Calculated properties

compound  symmetry  method  result
YCoNiSi2  I-4m2  r2SCAN  worst-axis resistivity scaling figure of merit ρ_0 × λ 15.5 ×10⁻¹⁶ Ω m²; current spin polarisation P 29 %
Rh5Ir  P4/mmm  r2SCAN  worst-axis resistivity scaling figure of merit ρ_0 × λ 4.32 ×10⁻¹⁶ Ω m²
Ca5Cu  Pmma  r2SCAN  worst-axis resistivity scaling figure of merit ρ_0 × λ 32.7 ×10⁻¹⁶ Ω m²; current spin polarisation P 14 %
ZrTa5Mo6  Immm  r2SCAN  worst-axis resistivity scaling figure of merit ρ_0 × λ 8.35 ×10⁻¹⁶ Ω m²
Sr4PaNp3N8  R-3m  r2SCAN  worst-axis resistivity scaling figure of merit ρ_0 × λ 114 ×10⁻¹⁶ Ω m²; current spin polarisation P 100 %
CaRu2  Cmcm  r2SCAN  worst-axis resistivity scaling figure of merit ρ_0 × λ 16.1 ×10⁻¹⁶ Ω m²
NbFeNiRh  Pmmm  r2SCAN  worst-axis resistivity scaling figure of merit ρ_0 × λ 17.9 ×10⁻¹⁶ Ω m²; current spin polarisation P -48 %
YCo2Al8  Pbam  r2SCAN  worst-axis resistivity scaling figure of merit ρ_0 × λ 56.8 ×10⁻¹⁶ Ω m²